Compound & Space group & System & Functional & Heat of solution of W [eV] & Heat of solution of W at saturation [eV] & Change of volume by one atom of W [Å³] \\
\hline
Nb$_{3}$B$_{2}$ & P4/mbm & dilute W solute & r2SCAN & -0.10 & -0.07 & -2.2 \\
V$_{4}$SiC$_{2}$ & Cmcm & dilute W solute & r2SCAN & 0.37 & 0.37 & 2.1 \\
Ru5Si3 & Pbam & dilute W solute & r2SCAN & -0.83 & -0.52 & 4.8 \\
Ti$_{5}$Si$_{4}$ & Pnma & dilute W solute & r2SCAN & -0.53 & -0.21 & -2.5 \\